Simulation summary

monoclinic MgSnP$_2$O$_8$ [C2/m, monoclinic], bismuth on the tin site (Bi$_{\mathrm{Sn}}$), 1 in 4 by BEEF-vdW -> total spin moment per cell 1 Bohr magnetons, max. atomic spin moment m$_s$ 0.168 Bohr magnetons
monoclinic NaHf$_2$VF$_{11}$ [C2/m, monoclinic], bromine on the fluorine site (Br$_{\mathrm{F}}$) (site 1 of 5), 1 in 22 by HSE -> theoretical energy gap between occupied and unoccupied states 3.714 eV, total spin moment per cell 6 Bohr magnetons, max. atomic spin moment m$_s$ 2.460 Bohr magnetons
monoclinic W$_3$GaAl$_3$Ge$_2$ [C2, monoclinic], neutral carbon at an interstitial site (C$_{\mathrm{i}}$), 27-atom cell by r²SCAN+D3(BJ)+SOC -> DOS within ~0.4 eV of E$_F$ 0.360 states/eV per atom
alpha-germanium selenide [Pnma, orthorhombic], manganese on the germanium site (Mn$_{\mathrm{Ge}}$), 1 in 16 by r²SCAN+rVV10 -> theoretical largest gap near E$_F$ 1.037 eV, theoretical energy gap between occupied and unoccupied states 1.037 eV [measured: undoped GeSe (orthorhombic, Pnma): band gap = 1.1 eV (indirect)]
monoclinic NbFe$_2$Te$_3$ [P2$_1$/m, monoclinic] by HSE -> DOS within ~0.4 eV of E$_F$ 0.184 states/eV per atom, spin polarization P close to the Fermi level -41.23 %, max. atomic spin moment m$_s$ 3.147 Bohr magnetons
trigonal PbCdSnS$_3$ [P3m1, trigonal] by r²SCAN -> CBM effective mass 0.27 mₑ
monoclinic InCoTiSe$_3$ [P2$_1$/m, monoclinic], neutral indium self-interstitial (In$_{\mathrm{i}}$), 36-atom cell, from the pure elements by PET-OMat-S (machine-learned potential) -> ΔE$_f$ 0.4 eV
orthorhombic TiTa$_5$W$_6$ (001) [Immm, orthorhombic], 20.3 Å film by vdW-DF3-opt2 (remark: doubtful: it includes the strain energy of another functional's geometry) -> surface energy σ 3.1 J m-2
Ni2In3 [P-3m1], Mg substituting for Ni, 1 in 12 by GGA-PBEsol -> substitution energy 0.8 eV
hexagonal TiPd$_2$In (11-20) [P6$_3$/mmc, hexagonal], 8.7 Å film by r²SCAN -> surface energy σ 1.6 J m-2
orthorhombic TaNbAu$_4$ [Cmmm, orthorhombic] by HSE12s -> DOS within ~0.4 eV of E$_F$ 0.221 states/eV per atom, mixing enthalpy with respect to P6/mmm NbAu$_2$ and P6/mmm TaAu$_2$ -7.566 meV atom⁻¹
orthorhombic SrNiAs$_2$ [Cmcm, orthorhombic] by r²SCAN-L (remark: doubtful) -> DOS within ~0.2 eV of E$_F$ 0.343 states/eV per atom
Ca3Pd2Ag7 [C2/m], neutral H interstitial, 36-atom cell by HSE -> DOS within ~0.4 eV of E$_F$ 0.319 states/eV per atom
rhombohedral Pt$_2$PdGe$_4$ (11-20) [R-3m, rhombohedral], 4.0 Å film by r²SCAN -> workfunction 4.7 eV
CrTe2I [C2/m] by MACE-MPA-0+D3(BJ) (machine-learned potential) (remark: doubtful: it relaxed to a cell whose proportions differ from the given one's by over 8%; without LO-TO splitting) -> ω$_{max}$(Γ) 234 cm⁻¹
monoclinic La$_8$AuZn$_2$ (100) [C2/m, monoclinic], 9.0 Å film by r²SCAN+D3(BJ) -> workfunction 2.9 eV